DFT results

DFT (PBEsol) gives Mg2IrAl3 in R-3m, no. 166 a formation enthalpy of -0.38 eV/atom. DFT (PBEsol) predicts that CaNiGeSi2 in I4mm, no. 107 (remark: without LO-TO splitting) has a highest Γ-point phonon frequency of 363 cm-1. DFT (r2SCAN) predicts that Ba2LuBiO6 in Fm-3m, no. 225 has a static dielectric constant ε0 of 30.0. TASK gives In5N2PAs2 in R3m, no. 160 an electronic DOS in a window of about ±0.2 eV centered on the Fermi energy of 0.087 states/eV per atom. MACE-MPA-0 (machine-learned potential) predicts that Ca3MnC4 in C2/m has a mean atomic volume of 16.2 A^3/atom. DFT (PBEsol) predicts that Mg2Zn4SeS4Te in P3 has a hole conductivity effective mass (directional harmonic mean) of 0.377 m_e, a G_VRH of 23.69 GPa, a polycrystalline Young's modulus (Hill) of 63.11 GPa, an elastic constant C11 of 98.95 GPa, an elastic constant C12 of 51.01 GPa and an elastic constant C13 of 40.65 GPa. DFT (LDA) predicts that MgSnTe2 in R-3m (at 1 GPa) has a mean atomic volume of 27.8 A^3/atom. DFT (PBEsol) predicts that TlHIBr in Ima2, no. 46 has a mean atomic volume of 29.4 A^3/atom.